First-principles data

Within DD-RSH-CAM + a hydrogenic model with r2SCAN's band mass, Ag_i in zinc-blende boron monophosphide (remark: a lower state may be missing; less sure for a partly filled d or f shell; this method missed its lab check) is found to have a transition level above valence band (+1/0) of 1.90 eV and a transition level below conduction band (+1/0) of 0.06 eV.
the reaction Ru(C2H5)Cp(CO)2* → RuCp(CO)2* + C2H5* on Ru(10-15) precovered with 8.9 O per nm² (1.69 nm² cell) was studied in r2SCAN+rVV10//rev-vdW-DF2 (remark: the same calculation in rev-vdW-DF2 missed its lab check on clean surfaces' barriers; the layer has a lower arrangement that the search missed; the program warned about an electronic state; the layer rearranges into a higher form than its reference, and a lower one may exist; the search may have missed a lower arrangement of the layer; it binds differently on the clean surface), where its energy of the transition state less that on the clean surface, both relative to the gas equals 1.71 eV.
Fe on Zn's site in ZnTe in F-43m (neutral, 4 unpaired electrons, 1e20 defects/cm³) was studied in r2SCAN + T-matrix and Boltzmann transport (remark: this method missed its lab check; leaves out scattering by the defect's spin or reorientation), where its lattice thermal conductivity at 300 K (free paths limited by boundaries to 20 nm) equals 2.96 W/(m K), its lattice thermal conductivity at 300 K (free paths limited by boundaries to 100 nm) equals 6.34 W/(m K) and its lattice thermal conductivity at 300 K (free paths limited by boundaries to 1000 nm) equals 12.3 W/(m K).
Within r2SCAN ΔSCF on r2SCAN+rVV10 geometries, a C atom (bonded to 3 H and Si; one of 6 alike) of intact adsorbed SiMe3(NHSiMe3) on bare α-Al2O3(0001) (coverage 0.73 per nm²) (remark: not checked against measurements) is found to have a core-level C 1s binding-energy shift (relative to C bonded to 3 H and Si in gaseous SiMe3(NHSiMe3)) of -0.33 eV and an initial-state part of the C 1s shift (relative to C bonded to 3 H and Si in gaseous SiMe3(NHSiMe3)) of 0.65 eV.
A C atom (in C6H4N3; bonded to N and 2 C; one of 2 alike) of reacted benzotriazole (split into C6H4N3 (on Zr) and H (on O)) on hydroxylated m-ZrO2(-111) at a bridging OH coverage of 4.5 nm⁻² (0.75 nm⁻² coverage) was studied in r2SCAN ΔSCF on r2SCAN+rVV10 geometries (remark: not checked against measurements; other products may be lower), where its core-level C 1s binding-energy shift (relative to C bonded to N and 2 C in gaseous benzotriazole, a mean over 2 such atoms) equals -1.28 eV, its initial-state part of the C 1s shift (relative to C bonded to N and 2 C in gaseous benzotriazole, a mean over 2 such atoms) equals -0.11 eV and its final-state (screening) part of the C 1s shift (relative to C bonded to N and 2 C in gaseous benzotriazole, a mean over 2 such atoms) equals -1.17 eV.
Within harmonic transition-state theory on optB88-vdW//rev-vdW-DF2, the reaction NbI5* → NbI4* + I* on Si-terminated NbSi2(10-12) precovered with 9.8 H per nm² (1.53 nm² cell) (remark: the same calculation in rev-vdW-DF2 missed its lab check on clean surfaces' barriers; the surface itself rearranges; the layer rearranges into a higher form than its reference, and a lower one may exist; may be too fast, as any rise to the separated fragments isn't counted) is found to have a log10 of the forward rate constant in s⁻¹ (200 °C) of 10.5, a log10 of the forward rate constant in s⁻¹ (300 °C) of 10.9 and a log10 of the forward rate constant in s⁻¹ (400 °C) of 11.1.
Within PBEsol ΔSCF on r2SCAN+rVV10 geometries, an In atom (bonded to 3 C, and to N of the surface) of intact adsorbed InMe3 on AlN(10-10), with one NH2 on each top Al and one H on each top N (coverage 1.08 per nm²) (remark: its lab check passed, but had no case like this; its calibration, in a metal, may not carry over) is found to have a core-level In 3d5/2 binding energy (from the vacuum level of the adsorbate-free surface, calibrated to one measured line) of 447.82 eV.
Within HSE06, the Al_Si–P_Si complex in sinoite (disilicon dinitride oxide) (charge +1, spin 1/2, about C1 symmetry, nucleus: P with 1 O at 1.52 Å and 3 N at 1.64 to 1.65 Å, part of the defect, 4.05 Å from the atom with the most spin) is found to have a net spin on the atom (in its Voronoi cell) of 0.000 electrons.
Within r2SCAN, an O atom (bonded to 1 Ga and 2 Zn; 2.98 Å from the defect) (the higher in shift of 2 such) at an O vacancy with one H 4.0 Å away (charge -1; as H on metal; the missing O was bonded to 1 Ga and 2 Zn; the metals nearest to the vacant site are Zn at 1.4 Å, Zn at 1.7 Å, Ga at 2.1 Å, Ga at 3.1 Å and Zn at 3.2 Å) in amorphous gallium zinc oxide with an atomic Ga:Zn ratio of 1:2 (remark: not checked against measurements; a learned potential made the glass; metals trap two of the electrons, and in HSE06 such forms are almost never as stable as charge +1; without the cell's charged background, about 0.2 eV higher per unit of positive charge; with the core hole its sign may differ) is found to have an initial-state O 1s binding-energy shift (relative to its element's mean in the defect-free film) of 0.14 eV and an initial-state O 1s binding-energy shift (relative to the same atom without the defect) of 0.17 eV.
The Be_In–Si_In complex in ZB indium monophosphide (charge 0, Cs symmetry, local vibrational mode: the highest of 12 found about its light atoms) was studied in r2SCAN (remark: further local modes may be missing; the cell may be too small), where its harmonic wavenumber equals 476 cm-1 and its harmonic wavenumber (64-site cell, one k-point) equals 479 cm-1.
Within HSE06 on r2SCAN geometries, an O atom (bonded to 4 In; 3.73 Å from the defect) at an O vacancy (charge +2; the missing O was bonded to 4 In; nearest metals In at 2.5 Å, In at 2.6 Å, In at 2.7 Å, In at 2.8 Å and Ga at 2.9 Å) in amorphous indium gallium oxide with an atomic In:Ga ratio of 3:1 (remark: such values missed their lab check; a learned potential made the glass) is found to have a quadrupole coupling C_Q of ¹⁷O of 2.35 MHz.
Within PBEsol, tantalum trialuminide in I4/mmm, #139 (D0₂₂, (001)[010] shear, other stress components relaxed) (remark: not checked against measurements; in r2SCAN an instability sets in before the peak) is found to have an engineering shear strain at the peak stress of 28 %.